[DSH] hashemite (barium chromate), W_Cr center, sublattice concentration 1/8: calculated maximum bandgap in the neighbourhood of the Fermi energy = 6.518 eV, calculated ε(lowest unoccupied) − ε(highest occupied) = 6.518 eV [experiment: undoped BaCrO4 (Pnma): band gap 2.6 eV]
[DD-RSH-CAM] AsNaSr in No. 216: calculated maximum bandgap in the neighbourhood of the Fermi energy = 2.352 eV, calculated ε(lowest unoccupied) − ε(highest occupied) = 2.352 eV